When a Mo atom (bonded to 2 O and 2 Cl, and to 2 N of the surface) of intact adsorbed MoO2Cl2 on GaN(10-10) with 1 ML of NH2 on Ga and 1 ML of H on N (1 ML = one per top-layer atom of that element) (adsorbed at a surface density of 1.01 × 10¹⁴ per cm²) is calculated with r2SCAN on r2SCAN+rVV10 geometries (remark: less sure, as electrons probably drifted into a level that the hole pulls down), the Mo Bader charge (core-hole state, incl. hole charge) is 2.20 e and the Bader electron gain ΔN of the adsorbate in response to core ionization (overestimates the transferred charge) is 0.43. When an extra Mo atom in amorphous SiO2 of low density (charge 0, mean over cells' lowest sites) is calculated with r²SCAN (remark: the glass is a bond-switching model), the Bader charge on the Mo atom is 0.93 e and the spin moment of the whole cell (N↑ − N↓) is 4 μ_B. We ran r2SCAN on r2SCAN+rVV10 geometries on a surface Mo atom (bonded to 10 Mo, and to N of the adsorbate; 0.1 Å above the adsorbate-free surface's top heavy atom; one of 5 alike) beside the adsorbed product of the step Ti(NMe2)3* → Ti(NMe2)2* + NMe2* (earlier: Ti(NMe2)4 dissociates at its bond to NMe2) on pristine Mo(110) (adsorbed at a surface density of 0.89 × 10¹⁴ per cm²) (remark: the product may have lower forms) and found that its ground-state Bader charge of Mo is 0.23 e, its Mo Bader charge (core-hole state, incl. hole charge) is -0.21 e and its range (max − min) of Mo 3d5/2 shifts over like atoms in the initial-state approximation is 0.08 eV. When the N–Ti complex (N(S)–Ti(Mo)) in molybdenite (MoS2) (P63/mmc, #194) (2H polytype, at the measured lattice, charge -1, atom: Mo with 1 N at 1.98 Å and 5 S at 2.40 to 2.43 Å, 2.0 Å from the defect) is calculated with r²SCAN, the ground-state Bader charge of Mo is 1.40 e and the change in Mo Bader charge relative to the perfect crystal is 0.14 e.